DFT results

CsCdP3O6 (space group R3) by DFT-PBEsol → B0 40 GPa
TiW6Al (space group No. 166) by PET-OMat-S (machine-learned potential) → B0 243 GPa
In4GaN4As (space group No. 119) by DFT-PBEsol → B0 116 GPa
Pd3NiSn2Sb6 (space group No. 148) by MACE-MPA-0 (machine-learned potential) → B0 78 GPa